Calculated properties

r²SCAN+D3(BJ) run on 1T-ZrTe2 in P-3m1, trigonal, +2% axial strain along [11-20] at fixed cross-section finished: density of states within about 0.2 eV of the Fermi level = 0.203 states/eV per atom, mean Fermi velocity = 3.584 10⁵ m/s, energy relative to the unstrained cell = 2.807 meV/atom, uniaxial stress, positive in tension = 1.453 GPa
TM run on Mg6MnAs2 in P-62m, hexagonal finished: density of states within about 0.2 eV of the Fermi level = 0.527 states/eV per atom, spin polarisation near the Fermi level = -56.60 %, largest spin moment on one atom = 3.610 μB